Simulation summary

WSSe (space group R3m), ultrathin sheet, 4 layers by LDA (remark: doubtful) => electron affinity 3.54 eV
zirconium titanium oxide (ZrTiO4) (space group I-4m2), (100) surface, 3.9 Å film by HSE06 => electron affinity 2.87 eV
thallium yttrium sulfide (TlYS2) (space group R-3m), (11-20) surface, 5.9 Å film by r2SCAN => electron affinity 3.12 eV
tin oxide (SnO2), (001)-oriented slab, about 8 Å thick by r2SCAN => electron affinity 5.72 eV
TiGeO4(100) surface (space group Pmn21), 5.8 Å film by PBEsol => electron affinity 5.04 eV
Bi2Sb2SeS3Te2, ultrathin sheet by r2SCAN (remark: doubtful) => electron affinity 4.76 eV
BiSbTe3 (space group R3m), sheet, 1 layer by r²SCAN+rVV10 (remark: doubtful) => electron affinity 4.33 eV
Ge2SSe(010) surface (space group Cm), 7.7 Å film by LDA => electron affinity 4.49 eV
SiGe(010) surface (space group Imm2), 7.9 Å film, hydrogen-capped by HSE06@PBE => electron affinity 3.12 eV
wurtzite InSb (space group P63mc), (10-10) surface, 12.0 Å film by HSE06+D3(BJ) => electron affinity 3.68 eV [experimental value: InSb (phase not stated): electron affinity 4.59 eV (77 K)]
Y2Ni2BiSb (space group R3m), (11-20) surface, 4.5 Å film by PBEsol => electron affinity 3.19 eV
cadmium zinc telluride (CdZnTe2) (space group Pmn21), (100) surface, 4.5 Å film by PBE => electron affinity 3.22 eV
thallium iodide (TlI) (space group Cmcm), ultrathin sheet, 4 layers by r²SCAN+rVV10 => electron affinity 2.80 eV [experimental value: TlI (Cmcm): electron affinity 3 eV (p-type)]
TlGaSe2 (space group I4/mcm), (100) surface, 7.8 Å film by r2SCAN => electron affinity 4.78 eV
Al2SbP(11-20) surface (space group R3m), 8.2 Å film by PBE => electron affinity 4.09 eV
indium gallium aluminum phosphide (In3Ga2AlP6) (space group C2), (100) surface, 18.0 Å film by PBE => electron affinity 3.99 eV
GeTiO3, Sb_Ge in a sheet, 1 in 6 by PBEsol (remark: doubtful) => electron affinity 3.60 eV
InGaAlP3 (space group P3m1), (11-20) surface, 7.9 Å film by WC => electron affinity 4.19 eV
Al2CS (space group R3m), (11-20) surface, 5.2 Å film by PBE0@PBE (remark: doubtful: the step to a band edge, which was taken from another method's bands, may not hold here) => electron affinity 3.78 eV
rubidium sodium lithium oxide (RbNaLi2O2) (space group Pmn21), (100) surface, 5.2 Å film by HSE06@PBE => electron affinity 1.22 eV
HfSiO4(100) surface (space group P-421m), 6.7 Å film by PBEsol => electron affinity 4.40 eV
hafnium titanium oxide (HfTiO4) (space group P-421m), (100) surface, 4.7 Å film by LDA => electron affinity 4.47 eV
aluminum phosphide (AlP), (110)-oriented slab, about 12 Å thick by PBEsol => electron affinity 4.60 eV
SiO2, (0001) film, about 7 Å thick by rSCAN => electron affinity 4.74 eV
CuPt-ordered InGaSb2(11-20) surface (space group R3m), 9.1 Å film by AM05 => electron affinity 3.73 eV
Ga4AlP2As3(11-20) surface (space group R3m), 5.9 Å film by optB88-vdW => electron affinity 5.03 eV
Mg4ZnO5, (100) film, about 9 Å thick ({211} on the underlying cubic axes), with Sn for the outermost Mg by HSE06 => electron affinity 4.36 eV
In2Ga2PAs3(11-20) surface (space group R3m), 4.1 Å film by LDA => electron affinity 3.91 eV
MgS, (001) film, about 10 Å thick, with Cd for the outermost Mg by HSE06@PBE => electron affinity 4.22 eV
wurtzite MgO(10-10) surface (space group P63mc), 5.7 Å film by HSE03 => electron affinity 2.37 eV [experimental value: MgO (Fm-3m): electron affinity 1.2 eV]
monoclinic HfO2 (space group P21/c), (001) surface, 5.2 Å film by HSE06@PBE => electron affinity 2.25 eV [experimental value: HfO2 (phase not stated): electron affinity 2.5 eV]
LiBiSeTe(100) surface (space group Pmn21), 8.9 Å film by LDA => electron affinity 4.49 eV